{"formula": "GaTlFr2Cl6", "sg": "Fm-3m, cubic", "xc": "r2SCAN+rVV10", "distance to the next valence band [eV]": 0.84}
{"formula": "NbSm3O4S3", "sg": "Pna21, orthorhombic", "xc": "r²SCAN", "distance to the next valence band [eV]": 0.00}
{"formula": "C4H8Li2N8O10", "sg": "P-1", "xc": "r2SCAN+rVV10", "distance to the next valence band [eV]": 0.27}
{"formula": "Ba6P3Br2Cl", "sg": "P-3m1, trigonal", "xc": "r2SCAN+rVV10", "distance to the next valence band [eV]": 0.00}
{"formula": "NASICON CuTi2P3O12", "xc": "r²SCAN", "distance to the next valence band [eV]": 0.00}
{"formula": "YScO2S", "sg": "P21/m", "xc": "r²SCAN", "distance to the next valence band [eV]": 0.22}
{"formula": "AlSO5H", "sg": "C2/c, monoclinic", "xc": "r²SCAN", "distance to the next valence band [eV]": 0.25}
{"formula": "TaBa3NaS6", "sg": "R-3c, rhombohedral", "xc": "r2SCAN+rVV10", "distance to the next valence band [eV]": 0.00}